First-principles data

## LiRhS4 (P2_1/c), absolute temperature 600 K
r²SCAN results
ω at 50% κph accumulation (100 nm grains): 100 1/cm
ω at 90% κph accumulation (100 nm grains): 192 1/cm